Simulation summary

formula & theory & remark & result \\
\hline
La$_{2}$Zr$_{2}$O$_{7}$(110) [Fd$\bar{3}$m] grown on YF$_{3}$(010) [Pnma] & r²SCAN+rVV10 & - & work per unit area to separate the interface into two free surfaces 0.815 J/m²; d$_{min}$ (film–substrate) 2.18 angstrom; dipole potential step across the interface -1.03 eV \\
BaCu$_{2}$O$_{2}$(100) [I4$_{1}$/amd] grown on WSe$_{2}$(0001) [P6$_{3}$/mmc] & r²SCAN+rVV10 & - & work per unit area to separate the interface into two free surfaces 0.529 J/m²; d$_{min}$ (film–substrate) 2.44 angstrom; dipole potential step across the interface -0.428 eV \\
P21/c NdPO4(001) on F-43m ErNiSb(110) & r²SCAN+rVV10 & - & work per unit area to separate the interface into two free surfaces 1.43 J/m²; d$_{min}$ (film–substrate) 2.17 angstrom; dipole potential step across the interface 0.0162 eV \\
ZrSi$_{2}$(010) [Cmcm] grown on ZnGeAs$_{2}$(100) [I$\bar{4}$2d] & r²SCAN+rVV10 & this method failed a lab check: work of separation & work per unit area to separate the interface into two free surfaces 2.15 J/m² \\
Sc$_{5}$Ge$_{3}$(0001) [P6$_{3}$/mcm] grown on GaP(111)B [F$\bar{4}$3m] & r²SCAN+rVV10 & this method failed a lab check: work of separation & work per unit area to separate the interface into two free surfaces 2.63 J/m² \\
AuZn(110) [Pm$\bar{3}$m] grown on IrAs$_{3}$(110) [Im$\bar{3}$] & r²SCAN+rVV10 & this method failed a lab check: work of separation & work per unit area to separate the interface into two free surfaces 1.71 J/m² \\
TiO$_{2}$(112) [I4$_{1}$/amd] grown on La$_{2}$Si$_{2}$O$_{7}$(011) [P2$_{1}$/c] & r²SCAN+rVV10 & - & work per unit area to separate the interface into two free surfaces 0.490 J/m²; d$_{min}$ (film–substrate) 2.54 angstrom; dipole potential step across the interface 1.46 eV \\
BaSiF$_{6}$(11$\bar{2}$0) [R$\bar{3}$m] grown on CaZn$_{2}$P$_{2}$(0001) [P$\bar{3}$m1] & r²SCAN+rVV10 & - & work per unit area to separate the interface into two free surfaces 0.324 J/m²; d$_{min}$ (film–substrate) 2.26 angstrom; dipole potential step across the interface -0.399 eV \\
I41/a CaMoO4(001) on P-421m AgYTe2(001) & r²SCAN+rVV10 & - & work per unit area to separate the interface into two free surfaces 0.565 J/m²; d$_{min}$ (film–substrate) 2.42 angstrom; dipole potential step across the interface -0.840 eV \\
Ag(110) [Fm$\bar{3}$m] grown on RhF$_{3}$(10$\bar{1}$4) [R$\bar{3}$c] & r²SCAN+rVV10 & this method failed a lab check: work of separation & work per unit area to separate the interface into two free surfaces 1.91 J/m² \\
TeO$_{2}$(100) [P4$_{1}$2$_{1}$2] grown on BeSiN$_{2}$(010) [Pna2$_{1}$], coincidence cell 2 & r²SCAN+rVV10 & - & work per unit area to separate the interface into two free surfaces 1.31 J/m²; d$_{min}$ (film–substrate) 1.67 angstrom; dipole potential step across the interface -0.906 eV \\
AgCoO$_{2}$(10$\bar{1}$0) [P6$_{3}$/mmc] grown on CuInS$_{2}$(101) [I$\bar{4}$2d] & r²SCAN+rVV10 & - & work per unit area to separate the interface into two free surfaces 0.804 J/m²; d$_{min}$ (film–substrate) 2.15 angstrom; dipole potential step across the interface -0.686 eV \\
PtAs$_{2}$(110) [Pa$\bar{3}$] grown on MoTe$_{2}$(0001) [P6$_{3}$/mmc], coincidence cell 2 & r²SCAN+rVV10 & - & work per unit area to separate the interface into two free surfaces 0.398 J/m²; d$_{min}$ (film–substrate) 2.75 angstrom; dipole potential step across the interface 0.531 eV \\
P-421m AgYTe2(001) on P21/m TiS3(001) & r²SCAN+rVV10 & - & work per unit area to separate the interface into two free surfaces 0.251 J/m²; d$_{min}$ (film–substrate) 3.37 angstrom; dipole potential step across the interface -0.0238 eV \\
Bi$_{12}$SiO$_{20}$(100) [I23] grown on Ba$_{2}$PbO$_{4}$(001) [I4/mmm] & r²SCAN+rVV10 & - & work per unit area to separate the interface into two free surfaces 1.11 J/m²; d$_{min}$ (film–substrate) 2.11 angstrom; dipole potential step across the interface 0.812 eV \\
BaZnO$_{2}$(01$\bar{1}$2) [P3$_{1}$21] grown on BaSnO$_{3}$(110) [Pm$\bar{3}$m] & r²SCAN+rVV10 & - & work per unit area to separate the interface into two free surfaces 2.27 J/m²; d$_{min}$ (film–substrate) 1.95 angstrom; dipole potential step across the interface -0.764 eV \\